Compound; Space group; Case; Functional; Remark; Result
FeCoNi3; R3m; at 4 GPa; r2SCAN; -; calculated band gap Eg 0.0 eV
RhIr2Se8; P-1, #2; -; HSE06; -; density of states within about 0.4 eV of the Fermi energy 0.298 states/eV per atom
copper(II) tantalate; Cmmm, #65; -; SevenNet-l3i5 (machine-learned potential); -; lowest optical-branch frequency at the BZ center (negative for an imaginary mode) 41.81 1/cm
tungsten diarsenide; C2/m, #12; +0.8% biaxial strain in the (001) plane; LDA; -; density of states within about 0.2 eV of the Fermi energy 0.420 states/eV per atom
CuMgRbTe2; I-4m2, #119; +3% uniaxial strain along [110]; HSE06; doubtful; hole effective mass mh* harmonically averaged over directions 0.672 m_e
Al3In2P5; R3m, #160; +1.5% biaxial strain in the (10-10) plane; r2SCAN; -; electron effective mass 0.37 m_e
Ga2AlIn3P3Sb3; P31m, #157; on the lattice of In3AlGa2As3Sb3; TASK; -; calculated band gap Eg 0.6 eV
Ti8N; P42/mnm, #136; -; PBEsol; without LO-TO splitting; maximum zone-center phonon frequency (no LO-TO splitting) 618 1/cm